Q: What does DFT (r2SCAN) give for FeCuBaF$_7$ (space group #9)?
A: The magnetization M is 0.00 μB per atom.

Q: What does r2SCAN+rVV10 give for ScC$_2$O$_4$Br$_3$ (space group #12)?
A: The magnetization M is 0.00 μB per atom.

Q: What does r2SCAN+rVV10 give for Cu$_2$AgNa$_3$O$_6$ (space group #12)?
A: The magnetization M is 0.00 μB per atom.

Q: What does DFT (r2SCAN) give for NiNbP (space group #62)?
A: The magnetization M is 0.00 μB per atom.

Q: What does DFT (r2SCAN) give for PtRbCs (space group #216)?
A: The magnetization M is 0.00 μB per atom.

Task: estimate the r2SCAN+rVV10 result for VAgCl$_4$ (space group #74).
Answer: magnetization M 0.00 μB per atom

Task: estimate the DFT (r2SCAN) result for ZnCrP (space group #62).
Answer: magnetization M 0.00 μB per atom

Task: estimate the DFT (r2SCAN) result for ZnSrSi$_2$N$_4$ (space group #190).
Answer: magnetization M 0.00 μB per atom

Task: estimate the r2SCAN+U+rVV10 result for MnNiCl$_6$ (space group #148).
Answer: magnetization M 0.62 μB per atom

Q: What does DFT (r2SCAN) give for SnTlPtEu (space group #36)?
A: The magnetization M is 1.75 μB per atom.

Q: What does DFT (r2SCAN) give for AgSr$_2$Si$_2$O$_7$ (space group #113)?
A: The magnetization M is 0.00 μB per atom.

Task: estimate the DFT (r2SCAN) result for MnCsTe$_2$ (space group #119).
Answer: magnetization M 1.00 μB per atom

Task: estimate the DFT (PBE) result for ZnGdCsTe$_3$ (space group #63).
Answer: magnetization M 0.00 μB per atom

Task: estimate the DFT (r2SCAN) result for KSb2 (space group C2/m).
Answer: magnetization M 0.00 μB per atom

Q: What does r2SCAN+U give for Mn$_2$CoF$_6$ (space group #15)?
A: The magnetization M is 0.00 μB per atom.

Task: estimate the DFT (r2SCAN) result for lithium scandium tetrafluoride (space group #66).
Answer: magnetization M 0.00 μB per atom

Q: What does DFT (LDA) give for AgLiF$_6$ (space group #148)?
A: The magnetization M is 0.00 μB per atom.

Q: What does hybrid DFT (HSE06) give for sodium yttrium carbonate (space group #148)?
A: The magnetization M is 0.00 μB per atom.

Task: estimate the DFT (r2SCAN) result for Sc2Rh3Ir3B (space group R3m).
Answer: magnetization M 0.00 μB per atom

Q: What does DFT (r2SCAN) give for CdHgP$_8$ (space group #2)?
A: The magnetization M is 0.00 μB per atom.

Task: estimate the r2SCAN+U+rVV10 result for W2HI2Br3 (space group C2/m).
Answer: magnetization M 0.00 μB per atom

Q: What does r2SCAN+U give for FeMnNiF$_6$ (space group #8)?
A: The magnetization M is 0.78 μB per atom.

Task: estimate the DFT (r2SCAN) result for Sr$_2$SiC$_4$N$_8$ (space group #82).
Answer: magnetization M 0.00 μB per atom

Q: What does r2SCAN+rVV10 give for Y$_2$SiI$_2$ (space group #164)?
A: The magnetization M is 0.00 μB per atom.